Compound  Case  Functional  Remark  Result
Cl-doped amorphous Ga-Zn-O (one Cl_O, Ga:Zn = 1:2)  mean over sites, Fermi level at the conduction band minimum, against ½Cl2 and ½O2  HISS  a learned potential made the glass; not checked against measurements  formation energy (charge +1) 2.38 eV
interstitial O near the a-SiO2/a-InGaZnO4 interface (model 2)  6.3 Å into the amorphous InGaZnO4 from interface 2, bonded to 1 Ga + 1 In + 1 Zn at charge +2, bonded to 1 Ga + 1 In + 1 Zn at charge -2, Fermi level at the VBM of amorphous InGaZnO4, against O2 molecules  HISS  one site in one model; the defect moves or rebonds away from this site; not checked against measurements  formation energy (charge 0) 1.03 eV
SiH3SiH2* on Si-terminated IrSi(011) (b < a < c) at a preadsorbed Cl coverage of 8.9 nm⁻²  lateral cell area: 1.57 nm²  r2SCAN+rVV10//rev-vdW-DF2  the same calculation in rev-vdW-DF2 missed its lab check on clean surfaces  formation energy (against SiH4(g) and H2(g)) -1.44 eV
Ge monovacancy in the vicinity of the Si0.75Ge0.25(110)/SiO2 interface with Si0.75Ge0.25 epitaxially strained to Si  2.8 Å into the Si0.75Ge0.25 from interface 1, at a site bonded to 4 Si, Fermi level at the VBM of Si0.75Ge0.25, against Ge  HISS  one site in one model; not checked against measurements  formation energy (charge -1) 5.19 eV
cyclo-CH2CH2CH2CH2CH adsorbed on Rh(100)  -  RPBE//rev-vdW-DF2  the same calculation in rev-vdW-DF2 missed its lab check; some starts fell apart, so it may be short-lived  formation energy (against CH4(g) and H2(g)) 5.04 eV
adsorbed NiCl on the silicon-terminated (111) surface of NiSi2 already bearing 3.5 N(CH3)2 per square nanometer  lateral cell area: 1.15 nm²  RPBE//rev-vdW-DF2  the same calculation in rev-vdW-DF2 missed its lab check on clean surfaces  formation energy (against Ni(s), HCl(g) and H2(g)) -0.81 eV; change in adsorption energy from the clean surface (positive if weaker) 0.34 eV
O vacancy near the o-HfO2(100)/a-SiO2 interface  0.3 Å into the orthorhombic HfO2 from interface 1, at a site bonded to 2 Hf + 1 Si, Fermi level at the VBM of orthorhombic HfO2, against O2 molecules  DFT-HSE06  one site in one model; includes a wider rearrangement of the stack; not checked against measurements  formation energy (charge +1) 2.57 eV
CH2NC(CH3)NCH on Al/Ru-terminated RuAl(110)  -  rev-vdW-DF2  this method missed its lab check; some starts fell apart, so it may be short-lived  formation energy (against CH4(g), NH3(g) and H2(g)) 3.73 eV
cyclo[CH(SiI2)CHCHCHCH] adsorbed on Si/Ti-terminated C54-TiSi2(131) (axes a < b < c)  -  optB88-vdW//rev-vdW-DF2  the same calculation in rev-vdW-DF2 missed its lab check; some starts fell apart, so it may be short-lived  formation energy (against HI(g), SiH4(g), CH4(g) and H2(g)) 1.36 eV
SiH3 on the Ni/Si-terminated (111) surface of NiSi at an initial Cl coverage of 6.9 atoms nm⁻²  lateral cell area: 1.16 nm²  r2SCAN+rVV10//rev-vdW-DF2  the same calculation in rev-vdW-DF2 missed its lab check on clean surfaces  formation energy (against SiH4(g) and H2(g)) -0.61 eV; change in adsorption energy from the clean surface (positive if weaker) 0.36 eV
HfCp(NH)Cl3 adsorbed on Hf/N-terminated HfN(100)  -  r2SCAN+rVV10//rev-vdW-DF2  the same calculation in rev-vdW-DF2 missed its lab check  formation energy (against Hf(s), CH4(g), HCl(g), NH3(g) and H2(g)) -5.03 eV
O vacancy near the amorphous La2O3/amorphous SiO2 interface  2.4 Å inside amorphous La2O3 from interface 1, site with 3 bonds to La, EF set at EV of amorphous La2O3, exchange with O2 molecules  DFT-HSE06  one site in one model; a lower structure may be missing; not checked against measurements  formation energy (charge +2) -1.44 eV